First-principles data

[HSE03] Ag2CuIn4 (C2/m), (001) surface, t_film = 10.5 Å (remark: doubtful): N(E) within ~0.2 eV of EF = 0.375 states/eV per atom
[DFT-PBEsol] LaYPt2 (Amm2), (110) surface, t_film = 10.2 Å: N(E) within ~0.2 eV of EF = 0.785 states/eV per atom
[DFT-HSE06] VMoMnFeAl (R3m), (11-20) surface, t_film = 6.1 Å: N(E) within ~0.2 eV of EF = 0.488 states/eV per atom
[HSEsol] V2O3 (C2/m), (100) surface, 19.9 Å film: N(E) within ~0.2 eV of EF = 0.283 states/eV per atom
[DFT-HSE06] Sc3RuGa2Al3 (P-62m), (10-10) surface, t_film = 5.7 Å: N(E) within ~0.2 eV of EF = 0.834 states/eV per atom
[DFT-PBEsol] USbS (P4/nmm), (100) surface, 6.0 Å film: N(E) within ~0.2 eV of EF = 1.956 states/eV per atom, spin polarization near the Fermi level = 85.94 %, largest single-site spin moment (m_max) = 1.958 μ_B
[vdW-DF2] La3AuGa3Ge2 (P-62m): N(E) within ~0.2 eV of EF = 0.526 states/eV per atom
[DFT-r2SCAN] BaNi2Ge (P6_3/mmc), (10-10) surface, t_film = 10.7 Å (remark: doubtful): N(E) within ~0.2 eV of EF = 0.684 states/eV per atom
[HSEsol] CrPd4Au4 (I4/mmm), (100) surface, t_film = 8.4 Å (remark: not the ground state): N(E) within ~0.2 eV of EF = 0.310 states/eV per atom, spin polarization near the Fermi level = 1.53 %, largest single-site spin moment (m_max) = 3.639 μ_B
[DFT-PBEsol] HfAgZn (I4mm), (100) surface, t_film = 7.6 Å: N(E) within ~0.2 eV of EF = 0.794 states/eV per atom
[DFT-r2SCAN] LaPdMnGe2 (I-4m2): N(E) within ~0.2 eV of EF = 0.320 states/eV per atom, spin polarization near the Fermi level = 13.84 %, largest single-site spin moment (m_max) = 3.814 μ_B
[DFT-PBEsol] Ti5MoC6 (C2/m), (010) surface, t_film = 4.6 Å: N(E) within ~0.2 eV of EF = 0.566 states/eV per atom